Calculated properties

We ran HSE06+D3(BJ) on MoWNb2S4Se4 [#25] and found that its atomic volume is 18.5 Å³ per atom.